First-principles data

Ru(0001) (clean surface), reaction Ru(EtCp)(NC4H4) → Ru(EtCp)* + NC4H4* (Ru(EtCp)(NC4H4) = (ethylcyclopentadienyl)(pyrrolyl)ruthenium) at a full inhibitor layer of acetylacetone (enol) (bound by Hacac → C5H7O2* + ½ H2; 2.5 per nm²), 1.57 nm² of surface per supercell by r²SCAN+rVV10 (remark: not checked against measurements; the inhibitors move aside, over an unknown barrier) => reaction energy (from the separated reactants to the adsorbed products) 0.84 eV
Mo(110) (clean surface), reaction MoCl5 → MoCl4* + Cl* at a full inhibitor layer of acetone (bound by acetone → C3H5O* + ½ H2; 4.6 per nm²), 1.54 nm² of surface per supercell by rev-vdW-DF2//r²SCAN+rVV10 (remark: not checked against measurements; the inhibitors move aside, over an unknown barrier) => reaction energy (from the separated reactants to the adsorbed products) -1.35 eV
amorphous SiO2 with 4.1 OH/nm², reaction PhSH → SPh* + H* (by S-H scission, opening one of the surface's Si-O bonds; PhSH = benzenethiol), 1.45 nm² of surface per supercell by HSE06-D3(BJ)//r²SCAN+rVV10 (remark: not checked against measurements; one patch of a glass that a learned potential made; the slab has a lower form) => reaction energy (from the separated reactants to the adsorbed products) -0.07 eV